First-principles data

Formula; Method; Result
Fm-3m NbN(100) on R-3m CuGaO2(01-12); r²SCAN+rVV10; "shortest interatomic distance across the interface 2.02 Å; interface dipole (ID) -0.86 eV"
Ti5Si4(001) (P41212) deposited on lanthanum oxyorthosilicate (010) (P21/c); r²SCAN+rVV10; "shortest interatomic distance across the interface 1.87 Å; interface dipole (ID) 1.16 eV"
Pa-3 CoS2(100) on Cmc21 Cs2S3(010); r²SCAN+rVV10; "shortest interatomic distance across the interface 3.50 Å; interface dipole (ID) 2.25 eV"
molybdenum mononitride (10-10) (P63mc) deposited on copper niobium sulfide (100) (P-43m); r²SCAN+rVV10; shortest interatomic distance across the interface 2.68 Å
diplatinum silicide (101) (I4/mmm) deposited on silica(001) (I-42d); r²SCAN+rVV10; "shortest interatomic distance across the interface 1.67 Å; interface dipole (ID) -2.16 eV"
platinum digermanide (010) (Pnnm) deposited on cuprous ferrite (01-12) (R-3m); r²SCAN+rVV10; "shortest interatomic distance across the interface 1.88 Å; interface dipole (ID) -0.12 eV"
ZrPtGe(001) (Pnma) deposited on gallium arsenide (111)B (F-43m); r²SCAN+rVV10; "shortest interatomic distance across the interface 2.50 Å; interface dipole (ID) -0.71 eV"
Fd-3m HfW2(110) on F-43m ZnS(110); r²SCAN+rVV10; "shortest interatomic distance across the interface 2.34 Å; interface dipole (ID) -0.05 eV"
yttrium antimonide (100) (Fm-3m) deposited on LaNi2(111) (Fd-3m); r²SCAN+rVV10; "shortest interatomic distance across the interface 2.63 Å; interfacial contact potential 0.67 eV"
I4/m Zr5Te4(100) on Fd-3m MgSc2S4(110); r²SCAN+rVV10; "shortest interatomic distance across the interface 2.60 Å; interface dipole (ID) -0.87 eV"
P-6m2 MoC(11-20) on R-3 La4Ti3O12(0001); r²SCAN+rVV10; "shortest interatomic distance across the interface 2.11 Å; interface dipole (ID) 2.13 eV"
molybdenum dioxide (100) (P21/c) deposited on bismuth niobate (010) (Pnna); r²SCAN+rVV10; "shortest interatomic distance across the interface 2.15 Å; interface dipole (ID) 1.32 eV"